{"compound": "α-cristobalite SiO2(101) with 4.9 Q³ silanols/nm²", "system": "O atom (in C2CoNO3; bonded to N; accepting an H bond from O) of the adsorbed product of the step Co(CO)3(NO) → Co(CO)2(NO)* + CO, coverage 0.61 per nm²", "method": "PBEsol ΔSCF on r²SCAN+rVV10 geometries", "remark": "its lab check passed, but had no case like this; the product may have lower forms", "binding energy Eb of the oxygen 1s level with respect to the vacuum level of the surface without adsorbates (calibrated to one measured line) [eV]": 539.14, "O 1s core-level shift with respect to the substrate line [eV]": 1.20}
{"compound": "hydroxylated monoclinic HfO2(-111), with 2.3 terminal OH, 2.3 bridging OH and 2.3 H2O per nm²", "system": "surface O atom (bonded to H and 3 Hf; donating an H bond to O; 1.4 Å below the adsorbate-free surface's top heavy atom) beside reacted hexafluoroacetylacetone (enol) (split into C5HF6O2 (on Hf) and H (on O)), coverage 0.76 per nm²", "method": "HSE06 ΔSCF on r²SCAN+rVV10 geometries", "remark": "its lab check passed, but had no case like this; other products may be lower", "binding energy Eb of the oxygen 1s level with respect to the vacuum level of the surface without adsorbates (calibrated to one measured line) [eV]": 536.39, "O 1s core-level shift with respect to the substrate line [eV]": 1.66}
{"compound": "chlorinated α-Al2O3 (0001), terminal Cl at 5.1 nm⁻², bridging OH at 5.1 nm⁻²", "system": "surface O atom (bonded to 3 Al, and to Si of the adsorbate; 2.7 Å below the adsorbate-free surface's top heavy atom; one of 3 alike) beside the adsorbed product of the step O-H* + SiH3(NiPr2) → O-SiH3* + HNiPr2, coverage 0.73 per nm²", "method": "r²SCAN ΔSCF on r²SCAN+rVV10 geometries", "remark": "its lab check passed, but had no case like this; the product may have lower forms", "binding energy Eb of the oxygen 1s level with respect to the vacuum level of the surface without adsorbates (calibrated to one measured line) [eV]": 538.72, "O 1s core-level shift with respect to the substrate line [eV]": 0.59, "ΔBE_initial(O 1s) vs. substrate peak [eV]": 0.69, "relaxation contribution to the O 1s chemical shift with respect to the substrate peak [eV]": -0.10}